Calculated properties

Task: estimate the r²SCAN+rVV10 result for Rb2NpI6 (R-3).
Answer: distance to the convex hull 9 meV/atom, cohesive energy 3.13 eV/atom, theoretical density 4.86 g/cm3 and heat of formation with spin-orbit effects included -1.421 eV/atom

Q: What does HSE06 give for SiAs2Te4 (R-3m)?
A: The calculated band gap energy Eg of the free-standing monolayer is 0.40 eV.